Simulation summary

SrV2O5 [Pmmn] by r²SCAN+U+rVV10 → density ρ 4.31 g/cm3, energy relative to competing phases 8 meV atom⁻¹
K3O4Sb [P2/c] by HSE → calculated minimum direct band gap 3.85 eV
K2AgF4 (potassium tetrafluoroargentate(II)) [P21/c] by HSE → calculated band gap 3.00 eV
CsCl-type BeCo by revTPSS → site magnetic moment (max.) 0.36 μ_B, net magnetization 0.24 T, magnitude of the spin polarisation P at the Fermi energy 58 %, E(lowest non-FM order) − E(FM) 9 meV per magnetic atom
LaRuSi2 [P21/m] by r²SCAN → energy of decomposition with release of solid lanthanum 1.83 eV per La atom
GaCr5Se8 [F-43m] by r²SCAN → total magnetic moment per atom 1.21 μB/atom
CuAu-ordered InGaP2 [P-4m2] by r²SCAN → ΔHf -0.42 eV/atom
Sr2(NO3)(OH)3 [P-62m] by r²SCAN+rVV10 → G-modulus 21 GPa, modulus of elasticity 57 GPa
Au3PSe4 [Pmn21] by r²SCAN → density ρ 7.88 g/cm3, energy relative to competing phases 144 meV atom⁻¹, cohesive energy of the solid 2.95 eV/atom
KZnAsO4 [I-4] by r²SCAN → G-modulus 11 GPa, modulus of elasticity 30 GPa
epsilon-titanium(II) oxide by GGA-PBEsol → incompressibility 238 GPa
CCoY [P42/mmc] by r²SCAN → altermagnetic (AM) stabilisation energy ΔE = min(E_non-AM) − min(EAM) -144.9 meV per magnetic atom
BaZnOS (barium zinc oxysulfide) [Cmcm] by r²SCAN → density ρ 5.33 g/cm3, energy relative to competing phases -22 meV atom⁻¹, cohesive energy of the solid 4.38 eV/atom
BBa2BrN2 [R-3m] by r²SCAN → incompressibility 42 GPa
O9V3Zr [P21] by r²SCAN+U (remark: the magnetic order is undecided) → total magnetic moment per atom 0.08 μB/atom
AsS2Sb2 [C2/m] by HSE → calculated minimum direct band gap 0.85 eV